Calculated properties

hydroxylated monoclinic ZrO2(-111), with 4.5 bridging OH per nm², surface Zr atom (bonded to 6 O, and to N of the adsorbate; 1.4 Å below the adsorbate-free surface's top heavy atom; one of 2 alike) beside intact adsorbed Zr(NEtMe)4, coverage 0.75 per nm² by r²SCAN ΔSCF on r²SCAN+rVV10 geometries (remark: its lab check passed, but had no case like this; its calibration, in a metal, may not carry over; a bond of the surface opens; less sure for a transition metal in a compound) → binding energy E_b of the zirconium 3d5/2 level with respect to the vacuum level of the surface without adsorbates (calibrated to one measured line) 186.02 eV
α-cristobalite SiO2(101) with 4.9 single silanols per nm², Zr atom (in C6H18N3Zr; bonded to 3 N, and to 2 O of the surface) of the adsorbed product of the step O-Zr(NEtMe)3* + NH3 → O-Zr(NH2)(NEtMe)2* + HNEtMe (earlier: Zr(NEtMe)4 binds at O-H and loses NEtMe as HNEtMe), coverage 0.61 per nm² by PBEsol ΔSCF on r²SCAN+rVV10 geometries (remark: its lab check passed, but had no case like this; its calibration, in a metal, may not carry over; the product may have lower forms; less sure for a transition metal in a compound) → binding energy E_b of the zirconium 3d5/2 level with respect to the vacuum level of the surface without adsorbates (calibrated to one measured line) 185.89 eV